Simulation summary

[HSE06] Hg3S2Se(11-20) slab in No. 156, film 6.3 angstroms in thickness: theoretical band gap = 1.58 eV
[LDA] CdI2-type VBr2 in P-3m1, sheet, 2 layers (remark: not the ground state): theoretical band gap = 0.76 eV
[HSE06] LaPdSn2 in No. 63: theoretical band gap = 0.00 eV
[HISS] Cu2HfTi3 in No. 99: theoretical band gap = 0.00 eV
[WC] AlP3Si(001) slab in No. 62, film 9.1 angstroms in thickness: theoretical band gap = 0.26 eV
[HSE06] IrOY3(100) slab in No. 63, film 7.3 angstroms in thickness: theoretical band gap = 0.00 eV
[PBEsol] SeTeY2(110) slab in No. 99, film 5.8 angstroms in thickness: theoretical band gap = 0.00 eV
[r²SCAN+D3(BJ)] HfSe8TaTiZr in No. 8: theoretical band gap = 0.00 eV
[r2SCAN] fluorite-type PtSn2 in Fm-3m, (110) surface, 9.1 Å film: theoretical band gap = 0.00 eV
[HSE06] Y3ScAl4 in P4/mmm, (110) surface, 7.4 Å film: theoretical band gap = 0.00 eV
[HSE06] B16Ca3Mg in No. 6: theoretical band gap = 0.28 eV
[HSE12s] Cl2H3Rb5(010) slab in No. 12, film 8.7 angstroms in thickness (remark: doubtful: the cells may differ in a second way, such as a distortion that only some of them made, so their differences needn't come from the stated change): theoretical band gap = 3.51 eV
[PBEsol] B2 GaRh(110) slab in No. 221, film 10.6 angstroms in thickness: theoretical band gap = 0.00 eV
[sX-LDA] BaPbF6 in R-3, (11-20) surface, 11.1 Å film: theoretical band gap = 5.30 eV
[HSE06] BaCd, thin (110)-oriented layer, ca. 9 Å thick: theoretical band gap = 0.00 eV
[vdW-DF] NbTa4W in No. 123: theoretical band gap = 0.00 eV